Compound, Space group, Case, Theory, Result
Hg3Zn12S3As2Se10, Cm, far pair, r²SCAN, a 6.911 Å; lattice constant b 12.00 Å; unit-cell parameter c 16.90 Å; shortest As–As distance 7.610 Å
Sc2Pd2Ge3, Cmcm, -, HSE, calculated electronic band gap 0.0 eV